{"compound": "USSe", "space_group": "Pnma, #62", "system": "+1.5% uniaxial strain along [100], other dimensions held", "method": "PBEsol", "total magnetic moment per atom [μ_B/atom]": 0.66, "expt.": "unstrained USSe (PbCl2 type, Pnma): saturation moment per atom 0.333 μB"}
{"compound": "FePd8Cu2", "space_group": "C2/m", "system": "-1% biaxial strain in the (001) plane", "method": "HSE06", "total magnetic moment per atom [μ_B/atom]": 0.53}
{"compound": "FeRh₂In", "space_group": "P4/mmm, #123", "system": "P4/mmm order with 33% unlike pairs", "method": "PBEsol", "total magnetic moment per atom [μ_B/atom]": 1.05}
{"compound": "FePtSi", "space_group": "P6₃/mmc, #194", "method": "LDA", "total magnetic moment per atom [μ_B/atom]": 0.69}
{"compound": "ilmenite-type MnGeO₃", "method": "r2SCAN+rVV10", "total magnetic moment per atom [μ_B/atom]": 0.00}
{"compound": "HfFe₄Al", "space_group": "F4̄3m, #216", "system": "spins tetrahedral", "method": "PBEsol", "total magnetic moment per atom [μ_B/atom]": 0.00}
{"compound": "Sr3NiN2O", "space_group": "P4/mmm", "method": "PBEsol", "total magnetic moment per atom [μ_B/atom]": 0.00}
{"compound": "CoRu₅Sn₆", "space_group": "C2/m, #12", "method": "AM05", "total magnetic moment per atom [μ_B/atom]": 0.23}